Calculated properties

| compound | system | functional | remark | IR intensity gained per cell (single-line equivalent at equal height) [km/mol] |
|---|---|---|---|---|
| otherwise H-covered Si(001)-2×1 | gain peak (mostly the symmetric Si-H stretch of SiH2 bonded to Cl and Sn) in the infrared difference spectrum (after less before, reacting groups only, field normal to the surface, 20 cm-1 line width) of the step SiH2Cl2(g) → SiH2Cl* + Cl* (at the two atoms of one dimer (bare Si and bare Sn)), 2.4 nm² cell | r2SCAN+rVV10 | not checked against measurements; this method's intensities are noisy on Si and Ge, and weak ones by twofold or more; the product may have lower forms | 14 |
| a-SiO$_2$ surface at a coverage of 4.1 OH/nm² | gain peak (mostly the Si-H stretch of SiH2 bonded to I and O) in the infrared difference spectrum (after less before, reacting groups only, field normal to the surface, 20 cm-1 line width) of the step O-H* + SiH2I2 → O-SiH2I* + HI, 1.5 nm² per periodic cell | r2SCAN+rVV10 | not checked against measurements; one small patch, and a learned potential made the glass; the product may have lower forms | 43 |